First-principles data

O3* → O2* + O* on Ir(111) precovered with 1.9 hfac nm⁻² (1.61 nm² cell, hfac: hexafluoroacetylacetonate) was studied in optB88-vdW//rev-vdW-DF2 (remark: the same calculation in rev-vdW-DF2 missed its lab check on clean surfaces' barriers; no saddle, as the path falls straight to the products; the top lies below the separated reactants or products), where its energy at the proposed path's maximum minus that of the non-interacting adsorbed products equals 1.98 eV and its apparent activation energy along the proposed path, relative to the reactant in the gas phase equals -2.65 eV.
Within optB88-vdW//rev-vdW-DF2, H transfer to the surface (SiH4* → SiH3* + H*) on the Si-terminated CoSi2(111) slab with a preadsorbed Co layer of 5.4 atoms nm⁻² (slab area 1.12 × 10⁻¹⁴ cm² per cell) (remark: the same calculation in rev-vdW-DF2 missed its lab check on clean surfaces' barriers; no saddle was found on the path) is found to have an energy at the proposed path's maximum minus that of the non-interacting adsorbed products of 0.79 eV and an apparent activation energy along the proposed path, relative to the reactant in the gas phase of -1.55 eV.